{"formula": "rutile (TiO2)", "case": "complex formed by Ti-site Ga and a vacancy on the O sublattice, charge 0, spin 1/2, about C1 symmetry, nucleus: Ti with 6 O at 1.84 to 2.06 Å, 2.82 Å from the atom with the most spin", "xc": "DFT-HSE06", "remark": "hardly checked against measurements for such a metal; the defect's images may have set the spin's place; the orbital term is left out, and may be large", "axial component of the ⁴⁷Ti hyperfine tensor, (A∥ − a_iso)/2 [MHz]": -1.23}
{"formula": "monoclinic HfO2", "sg": "P21/c", "case": "Ti on Hf's site next to interstitial Li, charge -1, spin 1, about C1 symmetry, nucleus: Ti with 7 O at 2.09 to 2.38 Å and 1 Li at 2.31 Å, part of the defect and with the most spin", "xc": "r2SCAN on HSE06 geometries", "remark": "transition-metal guests' couplings missed their lab check; the orbital term is left out, and may be large; in a test radical the isotropic part was over 25% off the all-electron value", "axial component of the ⁴⁷Ti hyperfine tensor, (A∥ − a_iso)/2 [MHz]": -3.04}